We ran hybrid DFT (HSE06) on SnSi4C (#156) (-2% (0001) biaxial strain) and found that its electronic density of states near the Fermi level (within about 0.4 eV) is 0.184 states/eV per atom.
When YSi2 (#15) (cell parameters taken from NpSi2) is calculated with DFT (LDA), the electronic density of states near the Fermi level (within about 0.4 eV) is 0.438 states/eV per atom.
We ran DFT (r2SCAN) on BaMnNiAs2 (I-4m2) (spins 120° spiral) and found that its electronic density of states near the Fermi level (within about 0.4 eV) is 0.512 states/eV per atom and its highest spin magnetic moment among all atomic sites is 3.583 μB.
When FePd2 (#62) is calculated with DFT (LDA), the electronic density of states near the Fermi level (within about 0.4 eV) is 0.882 states/eV per atom, the electron spin polarization in an energy window around E_F is -58.69 % and the highest spin magnetic moment among all atomic sites is 3.126 μB.
We ran DFT (r2SCAN) on ZrMoSn2S8 (#12) (uniaxial strain ∥ [100]: +2.4%) and found that its electronic density of states near the Fermi level (within about 0.4 eV) is 0.437 states/eV per atom, its strain energy E_s is 2.966 meV/atom and its uniaxial normal stress (compression negative) is 1.806 GPa.
We ran DFT (r2SCAN) on NbGe7C8 (#156) (cell parameters taken from NbSi7C8) and found that its electronic density of states near the Fermi level (within about 0.4 eV) is 0.113 states/eV per atom.
When TiMo3Al8 (Pm) is calculated with DFT (r2SCAN), the electronic density of states near the Fermi level (within about 0.4 eV) is 0.508 states/eV per atom.
We ran hybrid DFT (HSE06) on GeIn2S2Te2 (#25) (0.5 GPa) and found that its electronic density of states near the Fermi level (within about 0.4 eV) is 0.189 states/eV per atom.